{"formula": "AsSe2", "sg": "C2", "xc": "an optimally tuned hybrid with spin-orbit coupling", "computed band gap [eV]": 1.80}